Calculated properties

| compound | case | functional | remark | distance between the attacked B and the leaving O [angstrom] | distance of the molecule's oxygen atom from the attacked boron atom [angstrom] | O–H distance (O from the molecule, H the transferred atom) [angstrom] | leaving O–transferred H separation [angstrom] |
|---|---|---|---|---|---|---|---|
| borophosphosilicate glass (BPSG) with 3 B and 2 P atoms per 14 Si atoms (Si28B6P4O75 cell) | reaction B-O + H2O → B-OH + H-O of one molecule with one B-O bond, product structure for a typical bond of length 1.37 Å, where the B under attack has 3 O neighbors and the departing O has 1 B and 1 Si, at 138° to the bond | r²SCAN+rVV10 | the glass is a bond-switching model | 2.59 | 1.37 | 3.42 | 0.97 |